Calculated properties

We ran DFT-r2SCAN on a neutral S vacancy in Li4Zr3S8 (P4132) and found that its change of the net moment by a vacancy is 1.31 μB.